DFT results

[r²SCAN+D3(BJ)] rhombohedral niobium titanium selenide NbTi2Se6 [R-3, rhombohedral]: mean atomic volume = 22 Å³/atom
[DFT (PBEsol)] CdZn4Te5 [P3m1]: mean atomic volume = 29 Å³/atom
[TM] trigonal Sn2Be2SSe3 [P3m1, trigonal] (remark: doubtful: the cell isn't fully relaxed): mean atomic volume = 23 Å³/atom
[r2SCAN meta-GGA] tetragonal LaSb2O4Cl [P4/mmm, tetragonal]: mean atomic volume = 17 Å³/atom
[PET-MAD-S 1.6 (machine-learned potential)] rhombohedral magnesium mercury zinc sulfide Mg2HgZnS4 [R3m, rhombohedral]: mean atomic volume = 23 Å³/atom
[PET-OMAD-S (machine-learned potential)] monoclinic Nb4VCrC2N4 [Cm, monoclinic]: mean atomic volume = 10 Å³/atom
[r²SCAN+D3(BJ)-ATM] orthorhombic SrLaKSSe2 [Cmcm, orthorhombic]: mean atomic volume = 61 Å³/atom
[DFT (PBEsol)] rhombohedral Pd-Cu-Au-In compound Pd3CuAu2In6 [R-3, rhombohedral]: mean atomic volume = 20 Å³/atom